Computed values

At the SOGGA level, neutral Co on the Sn site (6-fold site) in Co3Sn2 (space group #166) (Co-rich limit, 30-atom supercell) (remark: doubtful: it includes the strain energy of another functional's geometry) shows a formation energy of 2.0 eV.

According to GGA-PBEsol, a neutral Nb vacancy in Rb2NbCl6 (space group #225) (36-atom host supercell, chemical potentials taken from the elemental phases) has a formation energy of 5.9 eV.

At the HSE level, a neutral N interstitial in Ga3B3NAs5 (space group P2) (24-atom cell, from the pure elements) (remark: doubtful) shows a formation energy of 0.8 eV.

According to r²SCAN, a neutral Sb-on-Se antisite in a sheet of SbSe2 (48-atom cell, Se-rich) (remark: doubtful) has a formation energy of 0.0 eV.

At the LDA level, a neutral Ga vacancy in ordered Ga0.5Al0.5Bi (space group #160) (28-atom host supercell, chemical potentials taken from the elemental phases) (remark: doubtful: it includes the strain energy of another functional's geometry) shows a formation energy of 1.5 eV.

At the r²SCAN+rVV10 level, neutral Pt on the Te site (site 3 of 4) in Pt4SSe3Te4 (space group #6) (24-atom host supercell, chemical potentials taken from the elemental phases) shows a formation energy of 1.4 eV.

At the PET-MAD-S 1.6 (machine-learned potential) level, a neutral Ge vacancy (site 4 of 7) in SnGe11 (space group #146) (Sn-rich limit, 48-atom supercell) shows a formation energy of 2.4 eV.

According to r²SCAN, neutral Ga on the Ti site in Ti3Ir2Ga3 (space group #189) (24-atom host supercell, chemical potentials taken from the elemental phases) has a formation energy of 1.4 eV.